a-InGaZnO₄ (cooling rate 3 K/ps), O atom (neighbours Ga at 1.87 Å (which has 4 O), Zn at 1.93 Å (4 O), Zn at 2.06 Å (4 O), Zn at 2.20 Å (4 O); 2.64 Å from the defect) at an O vacancy (charge +1; the missing O was bonded to 1 In, 1 Ga and 2 Zn; nearest metals Zn at 1.9 Å, Ga at 2.0 Å, In at 2.5 Å, Zn at 2.9 Å and Ga at 3.7 Å)
functional: HSE06 on r2SCAN geometries
remark: not checked against measurements; a learned potential made the glass; this form is never the stable one in HSE06
contact hyperfine parameter for O-17: -59.9 MHz
¹⁷O hyperfine principal value (smallest in magnitude): -49.2 MHz
intermediate-magnitude principal value of the ¹⁷O hyperfine tensor: -49.4 MHz
oxygen-17 principal hyperfine parameter A of largest magnitude: -80.9 MHz

non-crystalline In-Zn oxide of metal composition In:Zn = 1:2, O atom (neighbours Zn at 1.96 Å (which has 4 O), Zn at 2.00 Å (5 O), In at 2.19 Å (6 O), In at 2.31 Å (6 O); H at 2.23 Å; 2.23 Å from the defect) at interstitial H (charge 0; as H on metal; nearest metals Zn at 1.7 Å, In at 2.1 Å, In at 2.5 Å, Zn at 2.9 Å and Zn at 3.0 Å)
functional: LAK on r2SCAN geometries
remark: a learned potential made the glass; the structure isn't a minimum in HSE06; this form is never the stable one in HSE06
contact hyperfine parameter for O-17: -49.0 MHz
¹⁷O hyperfine principal value (smallest in magnitude): -23.0 MHz
intermediate-magnitude principal value of the ¹⁷O hyperfine tensor: -24.0 MHz
oxygen-17 principal hyperfine parameter A of largest magnitude: -101 MHz

Ga₂O₃ (amorphous), O atom (neighbours Ga at 1.88 Å (which has 4 O), Ga at 1.89 Å (4 O), Ga at 2.09 Å (4 O); 2.35 Å from the defect) at an O vacancy holding one H (charge 0; as H on metal; the missing O was bonded to 3 Ga; nearest metals Ga at 1.8 Å, Ga at 1.8 Å, Ga at 2.5 Å, Ga at 3.1 Å and Ga at 3.4 Å)
functional: LAK on r2SCAN geometries
remark: not checked against measurements; a learned potential made the glass; this form is never the stable one in HSE06
contact hyperfine parameter for O-17: -85.0 MHz
¹⁷O hyperfine principal value (smallest in magnitude): -76.0 MHz
intermediate-magnitude principal value of the ¹⁷O hyperfine tensor: -76.0 MHz
oxygen-17 principal hyperfine parameter A of largest magnitude: -104 MHz

amorphous In-Ga-Zn-O (In:Ga:Zn = 1:3:6), O atom (neighbours Ga at 1.84 Å (which has 3 O), Ga at 1.93 Å (5 O), In at 2.14 Å (5 O); 5.65 Å from the defect) at an O vacancy holding one H (charge 0; as H on metal; the missing O was bonded to 1 Ga and 3 Zn; nearest metals Ga at 1.8 Å, Zn at 2.0 Å, Zn at 2.0 Å, Zn at 2.6 Å and In at 3.3 Å)
functional: LAK on r2SCAN geometries
remark: not checked against measurements; a learned potential made the glass; this form is never the stable one in HSE06
contact hyperfine parameter for O-17: -55.8 MHz
¹⁷O hyperfine principal value (smallest in magnitude): -40.4 MHz
intermediate-magnitude principal value of the ¹⁷O hyperfine tensor: -41.0 MHz
oxygen-17 principal hyperfine parameter A of largest magnitude: -86.0 MHz